Calculated properties

GeSi2C2Sn (space group Cm, #8), (010)-oriented surface, 3.4 Å thick | PBEsol | electron affinity 3.75 eV
Bi2OS2, 2D form | PBEsol+D3(BJ) | electron affinity 3.42 eV
alpha-germanium monotelluride, (11-20)-oriented surface, 12.7 Å thick | PBE | electron affinity 4.10 eV [experimental value: GeTe (R3m): electron affinity = 4.2 eV (2e+20 carriers per cm³, from Al-Al2O3-GeTe junction, tunnelling)]
LiBGeO4 (space group I-4, #82), (100)-oriented surface, 6.8 Å thick | r2SCAN | electron affinity 2.79 eV
chalcopyrite copper indium diselenide (space group I-42d, #122), (110)-oriented surface, 8.2 Å thick | PBEsol | electron affinity 4.38 eV [experimental value: CuInSe2 (chalcopyrite, I-42d): electron affinity = 4.6 eV (300 K)]
Ga2AlSbAs2 (space group P3m1), (11-20) surface, 6.2 Å film | PBEsol | electron affinity 4.91 eV
AlGaAs2 (space group P-4m2, #115), (100)-oriented surface, 14.3 Å thick | PBE | electron affinity 4.25 eV
HfO2 (space group Pca21), (100) surface, 5.2 Å film | r2SCAN (remark: doubtful: a label or description may not fit the structure that was computed) | electron affinity 3.17 eV [experimental value: HfO2 (phase not stated): electron affinity = 2.7 eV]
antimony sulfide (space group R-3m, #166), 2D form, 2 ML | r2SCAN | electron affinity 5.04 eV
ZnS, (10-10) film, about 10 Å thick, with Se for the outermost S | PBEsol | electron affinity 3.68 eV
MoSTe (space group P-3m1, #164), 2D form, 1L | optB86b-vdW (remark: doubtful) | electron affinity 3.45 eV
lanthanum(III) chloride, (0001) surface slab, approximately 9 Å thick | PBE | electron affinity 3.57 eV